Simulation summary

Crystal	Symmetry	System	Theory	Remark	Result
Pt4Cu3Al	I4/mmm	-	r2SCAN+rVV10	-	electronic DOS in a window of about ±0.2 eV centered on the Fermi energy 0.376 states/eV per atom
Hf5C4O	R-3m, No. 166	-	HISS	-	electronic DOS in a window of about ±0.2 eV centered on the Fermi energy 0.223 states/eV per atom
ordered Hf0.5Zr0.25Ti0.25Si	Pm, No. 6	-4.5% uniaxial strain along [100]	r2SCAN	-	electronic DOS in a window of about ±0.2 eV centered on the Fermi energy 0.227 states/eV per atom; strain energy 32.04 meV per atom; applied uniaxial stress (σ > 0 for tension) -13.71 GPa
HgSnSTe	I-4m2	-	r2SCAN+rVV10	-	electronic DOS in a window of about ±0.2 eV centered on the Fermi energy 0.269 states/eV per atom
Lu2Mo2C3	C2/m	-0.75% biaxial strain in the (001) plane	WC	-	electronic DOS in a window of about ±0.2 eV centered on the Fermi energy 0.308 states/eV per atom
intermetallic Pt2NiCu3	C2/m, No. 12	-	HSE06	-	electronic DOS in a window of about ±0.2 eV centered on the Fermi energy 0.341 states/eV per atom
Hf4MnCu	P4/mmm	-1% uniaxial strain along [100]	PBEsol	-	electronic DOS in a window of about ±0.2 eV centered on the Fermi energy 1.274 states/eV per atom; spin polarization near the Fermi level -18.77 %; largest on-site spin moment 0.341 Bohr magnetons; strain energy 0.890 meV per atom; applied uniaxial stress (σ > 0 for tension) -1.647 GPa
Ta7Ni	Im-3m	-	TASK	-	electronic DOS in a window of about ±0.2 eV centered on the Fermi energy 0.917 states/eV per atom
WPdNi2Ge2	P4mm	+3.38% shear strain between [110] and [001]	PBEsol	-	electronic DOS in a window of about ±0.2 eV centered on the Fermi energy 0.771 states/eV per atom; strain energy 2.448 meV per atom; tangential stress 1.728 GPa
intermetallic ScFe4Ga	F-43m, No. 216	spins tetrahedral	PBEsol	-	electronic DOS in a window of about ±0.2 eV centered on the Fermi energy 1.166 states/eV per atom; largest on-site spin moment 1.261 Bohr magnetons; energy difference E − E(ferromagnetic start) 138.8 meV per Fe atom
NiAu2CuIn2	P3m1	-	OFR2	-	electronic DOS in a window of about ±0.2 eV centered on the Fermi energy 0.310 states/eV per atom
T′-La2CuO4	I4/mmm	-	N12	-	electronic DOS in a window of about ±0.2 eV centered on the Fermi energy 0.139 states/eV per atom
intermetallic Zr4CuAl	P4/mmm, No. 123	-	AM05	-	electronic DOS in a window of about ±0.2 eV centered on the Fermi energy 0.843 states/eV per atom
hexagonal molybdenum phosphide	-	-1% biaxial strain in the (11-20) plane	MS1	-	electronic DOS in a window of about ±0.2 eV centered on the Fermi energy 0.373 states/eV per atom; Fermi velocity averaged over the Fermi surface 6.405 10⁵ m/s; strain energy 4.378 meV per atom; ⟨σ∥⟩ (tension positive) -4.891 GPa
intermetallic Rh3Ag2Cu2	I4mm, No. 107	-	PBEsol	-	electronic DOS in a window of about ±0.2 eV centered on the Fermi energy 0.975 states/eV per atom
TaMn4Al3	P4/mmm	-	HSE06	-	electronic DOS in a window of about ±0.2 eV centered on the Fermi energy 0.325 states/eV per atom; spin polarization near the Fermi level -20.85 %; largest on-site spin moment 4.050 Bohr magnetons
intermetallic HfCo3	Pm-3m, No. 221	-	LDA	-	electronic DOS in a window of about ±0.2 eV centered on the Fermi energy 1.527 states/eV per atom; Fermi velocity averaged over the Fermi surface 2.314 10⁵ m/s; spin polarization near the Fermi level -22.03 %; largest on-site spin moment 0.366 Bohr magnetons
intermetallic Ni2CuSn4	R-3m, No. 166	+1% biaxial strain in the (0001) plane	PBEsol	-	electronic DOS in a window of about ±0.2 eV centered on the Fermi energy 0.359 states/eV per atom; strain energy 1.880 meV per atom; ⟨σ∥⟩ (tension positive) 1.719 GPa
rock-salt TaC	Fm-3m	+0.8% uniaxial strain along [110]	HSE06	-	electronic DOS in a window of about ±0.2 eV centered on the Fermi energy 0.252 states/eV per atom; Fermi velocity averaged over the Fermi surface 11.89 10⁵ m/s; strain energy 1.140 meV per atom; applied uniaxial stress (σ > 0 for tension) 4.182 GPa
intermetallic TiCo2Ni	I-4m2, No. 119	-	r2SCAN	doubtful	electronic DOS in a window of about ±0.2 eV centered on the Fermi energy 0.662 states/eV per atom; Fermi velocity averaged over the Fermi surface 3.289 10⁵ m/s; spin polarization near the Fermi level -48.01 %; largest on-site spin moment 1.656 Bohr magnetons
intermetallic TiRuPtAl	I-4m2, No. 119	-	SOGGA11	-	electronic DOS in a window of about ±0.2 eV centered on the Fermi energy 0.268 states/eV per atom; Fermi velocity averaged over the Fermi surface 6.288 10⁵ m/s
zinc tin sulfide (Zn3SnS4)	Pm-3m, No. 221	-	r2SCAN	-	electronic DOS in a window of about ±0.2 eV centered on the Fermi energy 0.164 states/eV per atom
intermetallic Ni3Cu7	C2/m, No. 12	-	vdW-DF	-	electronic DOS in a window of about ±0.2 eV centered on the Fermi energy 0.573 states/eV per atom
intermetallic ScWRu	Imma, No. 74	on the lattice of ScWFe	r2SCAN	-	electronic DOS in a window of about ±0.2 eV centered on the Fermi energy 0.699 states/eV per atom
intermetallic Rh4NiCu	P3m1, No. 156	-	SCAN+rVV10	-	electronic DOS in a window of about ±0.2 eV centered on the Fermi energy 1.180 states/eV per atom; spin polarization near the Fermi level -4.48 %; largest on-site spin moment 1.012 Bohr magnetons
Hg2ZnSSe2	P3m1, No. 156	at 6 GPa	PBEsol	-	electronic DOS in a window of about ±0.2 eV centered on the Fermi energy 0.396 states/eV per atom
intermetallic V2Cr3	I4/mmm, No. 139	-1% biaxial strain in the (001) plane	r2SCAN-L	-	electronic DOS in a window of about ±0.2 eV centered on the Fermi energy 0.671 states/eV per atom; strain energy 3.915 meV per atom; ⟨σ∥⟩ (tension positive) -5.040 GPa
Ru2NiGa2	I4mm	-	v2-sregTM	-	electronic DOS in a window of about ±0.2 eV centered on the Fermi energy 1.212 states/eV per atom
HfNi2Ru4Zn	Amm2	-2.25% biaxial strain in the (001) plane, other dimensions held	HSEsol	-	electronic DOS in a window of about ±0.2 eV centered on the Fermi energy 0.600 states/eV per atom; strain energy 24.45 meV per atom; ⟨σ∥⟩ (tension positive) -14.09 GPa
indium zinc nitride (In2ZnN)	Cmcm, No. 63	-	r2SCAN	-	electronic DOS in a window of about ±0.2 eV centered on the Fermi energy 0.194 states/eV per atom
intermetallic Mo8Ni	I4/mmm, No. 139	-	LDA	-	electronic DOS in a window of about ±0.2 eV centered on the Fermi energy 1.087 states/eV per atom
intermetallic RhNi3Cu4	I4/mmm, No. 139	at 15 GPa	r2SCAN	-	electronic DOS in a window of about ±0.2 eV centered on the Fermi energy 1.115 states/eV per atom; spin polarization near the Fermi level -67.32 %; largest on-site spin moment 0.634 Bohr magnetons